Computed values

the reaction Cu(Me-amd)* + O* → Cu(CH3NC(CH3)NCH2)* + OH* on Cu(111) (Me-amd: N,N'-dimethylacetamidinate) was studied in rev-vdW-DF2, where its d_TS(C-H), breaking bond equals 1.46 angstrom, its r(H···O) of the newly forming bond in the transition structure equals 1.15 angstrom, its imaginary frequency of the transition state (magnitude, rigid slab) equals 1143 cm^-1, its Bader charge on the adsorbate in the transition state (net) equals -0.83 e and its ΔZPE‡ (forward) equals -0.18 eV.
the reaction Ru(cymene)* → Ru(cyclo[C(CH(CH2)(CH3))CHCHC(CH3)CHCH])* + H* on Ru(10-15) (cymene: p-cymene) was studied in rev-vdW-DF2, where its d_TS(C-H), breaking bond equals 1.49 angstrom, its imaginary frequency of the transition state (magnitude, rigid slab) equals 908 cm^-1, its Bader charge on the adsorbate in the transition state (net) equals -0.33 e and its ΔZPE‡ (forward) equals -0.14 eV.
Within rev-vdW-DF2, the reaction Rh(acac)(CO)2* + O* → Rh(CH3C(O)CHC(CH2)O)(CO)2* + OH* on Rh(111) (acac: acetylacetonate) (remark: the barrier may be too low, as DFT didn't follow the whole path) is found to have a d_TS(C-H), breaking bond of 1.48 angstrom, a r(H···O) of the newly forming bond in the transition structure of 1.14 angstrom, an imaginary frequency of the transition state (magnitude, rigid slab) of 882 cm^-1, a Bader charge on the adsorbate in the transition state (net) of -1.06 e and a ΔZPE‡ (forward) of -0.13 eV.
Within rev-vdW-DF2, the H-transfer step from adsorbed CH3CHCH to the Mo(111) surface, CH3CHCH* → CH3CCH* + H* is found to have a d_TS(C-H), breaking bond of 1.47 angstrom, an imaginary frequency of the transition state (magnitude, rigid slab) of 755 cm^-1, a Bader charge on the adsorbate in the transition state (net) of -1.36 e and a ΔZPE‡ (forward) of -0.17 eV.
Within rev-vdW-DF2, the reaction CH2CH(CH2)OH* → CH2C(CH2)OH* + H* on Ir(111) is found to have a d_TS(C-H), breaking bond of 1.59 angstrom, an imaginary frequency of the transition state (magnitude, rigid slab) of 595 cm^-1, a Bader charge on the adsorbate in the transition state (net) of -0.05 e and a ΔZPE‡ (forward) of -0.17 eV.
the H-transfer step from adsorbed CNC(CH3)NC to the Co(0001) surface, CNC(CH3)NC* → CNC(CH2)NC* + H* was studied in rev-vdW-DF2, where its d_TS(C-H), breaking bond equals 1.53 angstrom, its imaginary frequency of the transition state (magnitude, rigid slab) equals 982 cm^-1, its Bader charge on the adsorbate in the transition state (net) equals -1.34 e and its ΔZPE‡ (forward) equals -0.16 eV.
surface decomposition of CH3NCCH2* to CH2CNCH2* + H* on the Si termination of CoSi2(111) was studied in rev-vdW-DF2, where its d_TS(C-H), breaking bond equals 1.77 angstrom, its imaginary frequency of the transition state (magnitude, rigid slab) equals 480 cm^-1, its Bader charge on the adsorbate in the transition state (net) equals -1.75 e and its ΔZPE‡ (forward) equals -0.16 eV.
the reaction CH3N(C)CHCH2* → CH3N(C)CHCH* + H* on Al/Co-terminated CoAl(110) was studied in rev-vdW-DF2 (remark: the program warned about an electronic state), where its d_TS(C-H), breaking bond equals 1.69 angstrom, its imaginary frequency of the transition state (magnitude, rigid slab) equals 739 cm^-1, its Bader charge on the adsorbate in the transition state (net) equals -1.32 e and its ΔZPE‡ (forward) equals -0.21 eV.
the decomposition of chemisorbed or physisorbed CH3CHCH to surface-bound CH3CCH and H on N/Ti-terminated TiN(100) was studied in rev-vdW-DF2, where its d_TS(C-H), breaking bond equals 1.53 angstrom, its imaginary frequency of the transition state (magnitude, rigid slab) equals 768 cm^-1, its Bader charge on the adsorbate in the transition state (net) equals -0.56 e and its ΔZPE‡ (forward) equals -0.15 eV.
CH3C(CH2)N* → CH2C(CH2)N* + H* on the Al-terminated θ-CuAl2(001) surface was studied in rev-vdW-DF2 (remark: the surface itself rearranges), where its d_TS(C-H), breaking bond equals 1.76 angstrom, its imaginary frequency of the transition state (magnitude, rigid slab) equals 529 cm^-1, its Bader charge on the adsorbate in the transition state (net) equals -2.50 e and its ΔZPE‡ (forward) equals -0.18 eV.